NbS2 [P-3m1], at 8 GPa; GFN1-xTB (tight binding); volume 14.1 Å³/atom
VRe3 [#65]; PBE; volume 14.5 Å³/atom